Task: estimate the r²SCAN+rVV10 result for HfTaNi6 (P-6m2).
Answer: V/N 12 A^3/atom